| formula | space group | functional | result |
|---|---|---|---|
| YNiRhGe2 | No. 129 | r2SCAN | electrons per atom (filled shells, Y 4d) 2.1; band centre from the Fermi level (filled shells, Y 4d) -2.90 eV; electrons per atom (filled shells, Rh 4d) 8.3; band centre from the Fermi level (filled shells, Rh 4d) -2.93 eV; electrons per atom (filled shells, Ni 3d) 8.9; band centre from the Fermi level (filled shells, Ni 3d) -2.38 eV |
| CaAu6Al3 | P1 | r2SCAN | electrons per atom (filled shells, Au 5d) 9.7; band centre from the Fermi level (filled shells, Au 5d) -5.10 eV; electrons per atom (filled shells, Al 3p) 2.4; band centre from the Fermi level (filled shells, Al 3p) -3.92 eV |
| Hf3Au4Si2 | No. 189 | r2SCAN | electrons per atom (filled shells, Hf 5d) 3.2; band centre from the Fermi level (filled shells, Hf 5d) -2.97 eV; electrons per atom (filled shells, Au 5d) 9.5; band centre from the Fermi level (filled shells, Au 5d) -5.82 eV; electrons per atom (filled shells, Si 3p) 3.2; band centre from the Fermi level (filled shells, Si 3p) -4.23 eV |
| Ba4AgAu3 | Pm | r2SCAN | electrons per atom (filled shells, Ba 5p) 6.0; band centre from the Fermi level (filled shells, Ba 5p) -14.35 eV; electrons per atom (filled shells, Ag 4d) 9.9; band centre from the Fermi level (filled shells, Ag 4d) -5.03 eV; electrons per atom (filled shells, Au 5d) 9.8; band centre from the Fermi level (filled shells, Au 5d) -4.59 eV |
| Mn3O(PO4)3 | No. 11 | r²SCAN+U | electrons per atom (filled shells, Mn 3d) 4.8; band centre from the Fermi level (filled shells, Mn 3d) -4.34 eV; electrons per atom (filled shells, P 3p) 1.0; band centre from the Fermi level (filled shells, P 3p) -5.66 eV; electrons per atom (filled shells, O 2p) 5.0; band centre from the Fermi level (filled shells, O 2p) -3.56 eV |
| La3Ga4Si4 | No. 12 | r2SCAN | electrons per atom (filled shells, La 5d) 2.1; band centre from the Fermi level (filled shells, La 5d) -2.57 eV; electrons per atom (filled shells, La 4f) 0.2; band centre from the Fermi level (filled shells, La 4f) -1.72 eV; electrons per atom (filled shells, Ga 4s) 1.0; band centre from the Fermi level (filled shells, Ga 4s) -7.65 eV |
| Cs2LiPaSe4 | P2/m | r²SCAN+rVV10 | electrons per atom (filled shells, Cs 5p) 6.0; band centre from the valence band top (filled shells, Cs 5p) -8.49 eV; electrons per atom (filled shells, Pa 6d) 2.7; electrons per atom (filled shells, Pa 5f) 1.7; band centre from the valence band top (filled shells, Pa 5f) -0.96 eV; electrons per atom (filled shells, Se 4p) 4.7 |
| MgNiP | No. 129 | r2SCAN | electrons per atom (filled shells, Ni 3d) 9.0; band centre from the Fermi level (filled shells, Ni 3d) -2.27 eV; electrons per atom (filled shells, P 3p) 4.4; band centre from the Fermi level (filled shells, P 3p) -4.52 eV |
| Mg8Pd2Ga | No. 8 | r2SCAN | electrons per atom (filled shells, Pd 4d) 9.7; band centre from the Fermi level (filled shells, Pd 4d) -3.29 eV; electrons per atom (filled shells, Ga 4s) 1.7; band centre from the Fermi level (filled shells, Ga 4s) -6.37 eV; electrons per atom (filled shells, Ga 4p) 3.9; band centre from the Fermi level (filled shells, Ga 4p) -2.37 eV |
| YSc2Cu2Ga2 | R-3m | r2SCAN | electrons per atom (filled shells, Ga 4s) 1.2; band centre from the Fermi level (filled shells, Ga 4s) -6.75 eV; electrons per atom (filled shells, Ga 4p) 3.0; band centre from the Fermi level (filled shells, Ga 4p) -2.15 eV |
| BaZnV2O7 | P21/c | r2SCAN | electrons per atom (filled shells, O 2p) 4.9; band centre from the valence band top (filled shells, O 2p) -2.00 eV |
| Ni5GaTe2 | No. 139 | r²SCAN+rVV10 | electrons per atom (filled shells, Te 5s) 1.9; band centre from the Fermi level (filled shells, Te 5s) -11.94 eV; electrons per atom (filled shells, Te 5p) 4.2; band centre from the Fermi level (filled shells, Te 5p) -3.80 eV |
| La3ZnSi2 | No. 62 | r2SCAN | electrons per atom (filled shells, La 5d) 2.2; band centre from the Fermi level (filled shells, La 5d) -1.72 eV; electrons per atom (filled shells, La 4f) 0.1; band centre from the Fermi level (filled shells, La 4f) -1.31 eV; electrons per atom (filled shells, Zn 3d) 9.9; band centre from the Fermi level (filled shells, Zn 3d) -7.49 eV |
| Ba2NbO3N | No. 63 | r2SCAN | electrons per atom (filled shells, Ba 5p) 5.9; band centre from the valence band top (filled shells, Ba 5p) -11.73 eV; electrons per atom (filled shells, Nb 4d) 2.7; band centre from the valence band top (filled shells, Nb 4d) -3.70 eV; electrons per atom (filled shells, O 2p) 5.2; band centre from the valence band top (filled shells, O 2p) -2.63 eV |
| niobium hemicarbide (Nb2C) | No. 60 | r2SCAN | electrons per atom (filled shells, Nb 4d) 4.0; band centre from the Fermi level (filled shells, Nb 4d) -2.44 eV; electrons per atom (filled shells, C 2p) 3.2; band centre from the Fermi level (filled shells, C 2p) -3.97 eV |
| InZrCl5 | C2/c | r²SCAN+rVV10 | electrons per atom (filled shells, In 5s) 2.0; band centre from the valence band top (filled shells, In 5s) -1.63 eV; electrons per atom (filled shells, In 5p) 0.7; electrons per atom (filled shells, Zr 4d) 2.4; electrons per atom (filled shells, Cl 3p) 5.4; band centre from the valence band top (filled shells, Cl 3p) -2.56 eV |